TASK gives an N vacancy near the heterointerface of Al₀.₅Ga₀.₅N grown pseudomorphically on GaN(0001) (in Al₀.₅Ga₀.₅N, 6.0 Å from interface 1 (GaN (0001), Ga face, against Al₀.₅Ga₀.₅N), 2 Al + 2 Ga neighbours) (remark: one site in one model; the same calculation in HSE06 missed its lab check) a transition level above valence band of GaN (+3/+1) of 0.20 eV and a transition level above valence band of GaN (+1/0) of 2.96 eV.
HSE06 predicts that V_N near the interfaces of Si₃N₄ on polar-terminated GaN (0.8-Å depth in GaN relative to interface 2, (0001̄) (N-polar) GaN face adjoining Si₃N₄, bonded to 3 Ga plus 1 Si atoms) (remark: one site in one model; one charge is only metastable; not converged with the cell's size; this method missed its lab check) has a transition level above valence band of GaN (-2/-3) of 3.33 eV, a transition level below conduction band of GaN (-2/-3) of -0.12 eV, a transition level above valence band of amorphous Si3N4 (-2/-3) of 3.05 eV and a transition level below conduction band of amorphous Si3N4 (-2/-3) of 1.39 eV.
HSE06 gives a Ga-site vacancy close to the Al₂SiO₅/GaN(0001) interface (depth 6.1 Å in GaN, interface 1 = Ga-polar (0001) GaN meeting Al₂SiO₅, 4 N nearest neighbours) (remark: one site in one model; the defect moves or rebonds away from this site; not converged with the cell's size; this method missed its lab check) a transition level above valence band of GaN (+4/+3) of 0.09 eV, a transition level below conduction band of GaN (+4/+3) of 3.12 eV, a transition level above valence band of amorphous Al2SiO5 (+4/+3) of 0.88 eV, a transition level below conduction band of amorphous Al2SiO5 (+4/+3) of 4.84 eV, a transition level above valence band of GaN (+3/0) of 0.90 eV and a transition level below conduction band of GaN (+3/0) of 2.31 eV.
r2SCAN predicts that an N vacancy with added F near the interface of Al2O3 on GaN(0001) (4.1 Å into the GaN from interface 1, the Ga face, (0001), of GaN against Al2O3) (remark: one site in one model; a metastable level in HSE06; the same calculation in HSE06 missed its lab check) has a transition level above valence band of GaN (+2/+1) of 2.15 eV and a transition level above valence band of GaN (+1/0) of 1.84 eV.
r2SCAN gives a Ga-site vacancy close to the SiO₂/GaN(11̄00) interface (4.3 Å into the GaN from interface 2, site bonded to 4 N) (remark: one site in one model; a metastable level in HSE06; the defect moves or rebonds away from this site; not converged with the cell's size; the same calculation in HSE06 missed its lab check) a transition level above valence band of GaN (+3/+2) of 0.50 eV and a transition level above valence band of GaN (+2/+1) of 0.31 eV.
TASK predicts that V_N + F near the HfO₂/GaN(0001) interface (1.5 Å deep in GaN, interface 1, Ga-face (0001) GaN/HfO₂) (remark: one site in one model; a metastable level in HSE06; includes a wider rearrangement of the stack; the same calculation in HSE06 missed its lab check) has a transition level above valence band of GaN (+2/+1) of 2.55 eV.
HSE06 predicts that near-interface Ga vacancy in a pseudomorphic Al₀.₂₅Ga₀.₇₅N/GaN(0001) heterostructure (3.5 Å from interface 2 into the Al₀.₂₅Ga₀.₇₅N facing the N-polar (0001̄) face of GaN, bonded to 4 N) (remark: one site in one model; a metastable level; the defect moves or rebonds away from this site; includes a wider rearrangement of the stack; a broken-symmetry spin state; this method missed its lab check) has a transition level above valence band of GaN (+2/+1) of 0.51 eV, a transition level below conduction band of GaN (+2/+1) of 2.70 eV, a transition level above valence band of Al0.25Ga0.75N (+2/+1) of 0.75 eV and a transition level below conduction band of Al0.25Ga0.75N (+2/+1) of 2.96 eV.